Calculated properties

At the mBEEF level, GeSc2STe3 (R3m) shows an average DOS within approximately ±0.2 eV of the Fermi level of 0.245 states/eV per atom.